formula	symmetry	case	method	result
Al3GaSb2Bi2	#42	-3% uniaxial strain along [010]	DFT-HSE06	lowest optical phonon at the zone centre (negative if imaginary) 53.24 cm⁻¹
Ca2RhNiZn intermetallic	#44	at 6 GPa	DFT-HSE06	computed band gap 0.00 eV